intermetallic CoGa2 (space group Cmcm, No. 63), (001) slab, 12.1 Å thick by hybrid DFT (HSE06) → E_vac − E_F 4.08 eV
calcium zinc gallium silicide CaZn2GaSi, (100) film, thickness ≈ 8 Å, indices referred to the ordered cell, La substituted for the outermost Ca by DFT (PBEsol) → E_vac − E_F 3.69 eV
gold germanide Au3Ge2 (space group P-1, No. 2), (100) slab, 4.9 Å thick by BEEF-vdW → E_vac − E_F 5.02 eV
C4MoSiW2 (space group P3m1, No. 156), (11-20) slab, 6.2 Å thick by hybrid DFT (HSE06) (remark: doubtful: this k-mesh is coarse for a metal) → E_vac − E_F 4.70 eV
palladium aluminum antimonide Pd8Al2Sb (space group C2/m, No. 12), (100) slab, 19.8 Å thick by optB88-vdW → E_vac − E_F 4.61 eV
intermetallic Ir2Co (space group I4/mmm, No. 139), (101) slab, 10.3 Å thick by DFT (PBEsol) → E_vac − E_F 5.02 eV
TaWS3Te, Sb substituting for Te in a sheet, 1 in 6 by r2SCAN+D3(BJ) (remark: doubtful) → E_vac − E_F 5.78 eV
intermetallic Mg2La3In (space group P4/mmm, No. 123), (101) slab, 14.8 Å thick by DFT (r2SCAN) → E_vac − E_F 2.88 eV
intermetallic Nb5Mo4 (space group I4/mmm, No. 139), (110) slab, 13.6 Å thick by DFT (r2SCAN) → E_vac − E_F 4.54 eV
intermetallic Nb2W2Mo3 (space group C2/m, No. 12), (001) slab, 7.0 Å thick by DFT (r2SCAN) → E_vac − E_F 3.81 eV
ordered Hf0.5Ti1.5BiP (space group P3m1, No. 156), (11-20) slab, 5.5 Å thick by r2SCAN+D3(BJ)+SOC → E_vac − E_F 4.28 eV
intermetallic Sc3Ru2Au (space group P4/mmm, No. 123), (110) slab, 9.2 Å thick by HISS → E_vac − E_F 4.02 eV
L21 AlHfPd2, (110) slab, 9.0 Å thick by MGGAC → E_vac − E_F 4.20 eV
Hf4Se9SnTe (space group Cm, No. 8), sheet, thickness of 2 layers by DFT-LDA (remark: doubtful) → E_vac − E_F 5.59 eV
palladium telluride Pd2Te3 (space group R-3m, No. 166), (11-20) slab, 8.1 Å thick by optPBE-vdW → E_vac − E_F 4.79 eV
ordered Sc0.25In0.25Al0.5N (space group C2/m, No. 12), (010) slab, 4.6 Å thick by DFT (r2SCAN) → E_vac − E_F 4.27 eV
intermetallic LaAg2Sn (space group P6_3/mmc, No. 194), (11-20) slab, 11.9 Å thick by SOGGA → E_vac − E_F 3.69 eV
intermetallic Pt8In (space group I4/mmm, No. 139), (001) slab, 5.9 Å thick by DFT (r2SCAN) → E_vac − E_F 5.50 eV
ScCoC2 (space group P4/nmm), (100) surface, 15.0 Å film by DFT (r2SCAN) → E_vac − E_F 3.93 eV
molybdenum arsenide MoAs (space group P-6m2, No. 187), (11-20) slab, 6.6 Å thick by DFT (r2SCAN) → E_vac − E_F 4.62 eV
Co5Ga6 (space group Immm), (001) surface, 18.0 Å film by DFT (PBEsol) → E_vac − E_F 4.78 eV
Mn3Co5Ni2 (space group P4/mmm), (110) surface, 5.2 Å film by BEEF-vdW (remark: not the ground state) → E_vac − E_F 4.67 eV
intermetallic Ta2MoGa (space group P4/mmm, No. 123), (110) slab, 4.7 Å thick by DFT (r2SCAN) → E_vac − E_F 4.90 eV
intermetallic Ti4CuBi2 (space group I4/mcm, No. 140), (101) slab, 6.5 Å thick by DFT (PBEsol) → E_vac − E_F 3.89 eV
yttrium scandium germanide Y2ScGe2 (space group P4/mbm, No. 127), (100) slab, 3.6 Å thick by hybrid DFT (HSE06) → E_vac − E_F 3.00 eV
intermetallic SrAu5Zn, (100) film, roughly 11 angstroms thick by hybrid DFT (HSE06) → E_vac − E_F 4.42 eV
intermetallic Mg6Pt2Ag (space group P-3m1, No. 164), (10-11) slab, 14.4 Å thick by DFT (PBEsol) → E_vac − E_F 3.76 eV
AsNaTe2Zr2 (space group R-3m, No. 166), (11-20) slab, 4.0 Å thick by DFT (PBEsol) → E_vac − E_F 4.17 eV
intermetallic WPt3Ni, (010) film, thickness ≈ 14 Å, indices referred to the ordered cell, Au substituted for the outermost Pt by DFT (r2SCAN) → E_vac − E_F 5.24 eV
zirconium niobium nitride Zr3NbN3 (space group Cmcm, No. 63), (001) slab, 9.2 Å thick by hybrid DFT (HSE06) → E_vac − E_F 2.93 eV
RuPtO4 (space group P21/c), (010) surface, 6.7 Å film by DFT (r2SCAN) → E_vac − E_F 6.27 eV
IrPt2 (space group P-3m1), (10-10) surface, 12.0 Å film by r2SCAN+SOC → E_vac − E_F 5.51 eV